Simulation summary

With PBEsol, we obtain for Cu-doped Σ3 (111)[11̄0] symmetric tilt grain boundary in bcc Mo (one solute atom per 0.69 nm²) (remark: the same calculation in r2SCAN missed its lab check) a minimum segregation energy over all sites, relative to a substitutional site in bulk Mo (negative if bound) of -0.98 eV.